| Formula | Symmetry | System | Theory | Atomic volume [Å³/atom] |
|---|---|---|---|---|
| LiAgZn2 | No. 225 | - | PBE | 14.9 |
| PtFeCo3Ni3 | No. 99 | -1.5% isotropic strain within the (001) plane | PET-OMat-S (machine-learned potential) | 11.4 |